Computed values

formula  symmetry  case  method  remark  result
K2AgBi  Cmcm  neutral silver antisite on the bismuth site, 32-atom supercell, elemental reference states  PBE+D3(BJ)  doubtful: it includes the strain energy of another functional's geometry  formation energy 2.2 eV
MoPt2Si3  Pmc21  neutral Mo vacancy, 24-atom cell, from the pure elements  PBEsol  -  formation energy 2.5 eV
Ca2SnGe  -  (010)-oriented slab, around 9 Å in thickness, indices relative to the ordered structure's axes  r²SCAN  -  electronic density of states near the Fermi level (within about 0.2 eV) 0.572 states/eV per atom
AlTaO4  Pbcn  neutral H interstitial, 48-atom cell  r²SCAN  -  maximum atomic displacement in the host lattice 0.198 Å